Simulation summary

Mo((CH3)3CN)Cl adsorbed on Mo(110) by rev-vdW-DF2 => total net Bader charge summed over the adsorbate atoms -1.05 e, Δφ on adsorption at 1.12 nm² per adsorbate -0.95 eV, highest-frequency harmonic mode of the adsorbate 3003 cm-1
hexafluoroacetylacetone (enol) adsorbed on a free monolayer of MoS2, coverage 0.72 per nm², intact by r²SCAN+rVV10 => q_ads (Bader, net) -0.05 e, VL shift upon adsorption 0.03 eV
HfBr4/H(1 ML, fcc)/Ru(0001), coverage 0.99 per nm², intact by r²SCAN+rVV10 => q_ads (Bader, net) 0.00 e, ΔΦ -0.07 eV
HfCp(NMe2)3 adsorbed on hydroxylated rutile SnO2(110), with 4.7 terminal OH and 4.7 bridging OH per nm², coverage 0.78 per nm², intact by r²SCAN+rVV10 (remark: the gap nearly closes, so it's sensitive to the cell and method; at best metastable, as a reacted form is lower in r2SCAN+rVV10) => q_ads (Bader, net) 0.10 e, VL shift upon adsorption -0.54 eV